Computed values

crystal, system, method, remark, boron-11 hyperfine tensor eigenvalue closest to zero [MHz], boron-11 HFC principal value (second largest in magnitude) [MHz], largest-magnitude principal value of A(¹¹B) [MHz], core contribution to A_iso(¹¹B) [MHz]
c-BN, "carbon–carbon defect pair (C_N–C_N), charge -1, spin 1/2, about C2v symmetry, nucleus: B with 4 N at 1.55 to 1.57 Å, 3.05 Å from the atom with the most spin, mean of 4 alike", HSE, in a test radical the isotropic part was over 25% off the all-electron value, -0.01, 0.72, 2.58, -0.52